DFT results

TiFeNiGa (F$\bar{4}$3m, no. 216) | mBEEF (remark: not the ground state; doubtful) | magnetization M: 0.25 μ_B/atom
Ru5Ni2Si4 (P3m1), on the lattice of Ru5Ni2Ge4 | PBEsol | magnetization M: 0.04 μ_B/atom